Simulation summary

HISS gives a (110)-oriented slab of Mn4FePtNi4 (ca. 9 Å thick, in the ordered crystal's own setting, outermost Mn sites occupied by Cr) a density of states N(E) averaged over approximately EF ± 0.2 eV of 0.221 states/eV per atom, a spin polarization near the Fermi level of 1.77 % and a largest local magnetic moment (spin contribution) of 4.244 μB.
HSE06 gives ordered Cs0.5Rb0.5Hg (P-1, No. 2) a density of states N(E) averaged over approximately EF ± 0.4 eV of 0.563 states/eV per atom and a CsHg–RbHg mixing energy (P-1 endmembers as reference) of 2.709 meV per atom.